Computed values

With PBE0, we obtain for zinc-blende InAs [F4̄3m] a calculated smallest valence-to-conduction band gap at the same k-point of 0.519 eV. As measured, it has a band gap of 0.36 eV (sphalerite, at Γ).
With revPBE, we obtain for TaNbC₂ [P6̄m2] a density of states within about 0.2 eV of the Fermi energy of 0.451 states/eV per atom.
With PBE, we obtain for Ba₂CaWO₆ [I4/m] (remark: doubtful) an effective mass of electrons of 0.86 m_0.
With MACE-MPA-0 (machine-learned potential), we obtain for PtAl₅ [P4/mmm] a V/N of 16 Å³ per atom.
Calculations on La₄Se₃S₂O₂ [Amm2] with MACE-MPA-0 (machine-learned potential) (remark: without LO-TO splitting) yield a top zone-centre optical mode of 378 cm^-1.
With PBE, we obtain for GeSiO4 [Cmmm] (+1.5% uniaxial strain along [100], other dimensions held) an E(ε) − E(0) of 2.758 meV/atom and a uniaxial tensile stress (negative in compression) of 7.115 GPa.
With CHGNet 0.3.0 (machine-learned potential), we obtain for InSb-I (+0.5% uniaxial strain along [001]) an E(ε) − E(0) of -0.003 meV/atom and a uniaxial tensile stress (negative in compression) of -0.006 GPa.
Calculations on a nanosheet of Co₂Cl₃Br₃ with HSE06 (remark: doubtful) yield an E_vac − E_CBM of 5.1 eV.
With PBEsol, we obtain for HfVO₄ [P2₁/c] (remark: doubtful: the average over energy may be far from the value at the Fermi level itself, and can even change the other way) a spin polarisation near the Fermi level of 95.65 %.
With PBEsol, we obtain for Cs₂O₆IBr [Cm] (-3% biaxial strain in the (001) plane, other dimensions held) a total (electronic + ionic) dielectric constant of 7.
With PBEsol, we obtain for GeBiSbTe₄ [I4̄m2] a V/N of 31 Å³ per atom.
With r²SCAN, we obtain for NaCl-type RbH (remark: without LO-TO splitting) a top zone-centre optical mode of 442 cm^-1.
With PBE, we obtain for InNiO₃ [P4mm] (on the lattice of BiNiO3) a calculated band gap of 0.0 eV.
With PBE, we obtain for KLaCrO₄ [Cmcm] (Amm2 order with 78% unlike pairs) a ΔE_f of -2.4 eV/atom.
With PBEsol, we obtain for Mo4GaSe8 [F-43m] a ΔE_f of -0.6 eV/atom.
Calculations on InAl₂P₂As [P3m1] with PET-MAD-S 1.6 (machine-learned potential) (remark: without LO-TO splitting) yield a top zone-centre optical mode of 431 cm^-1.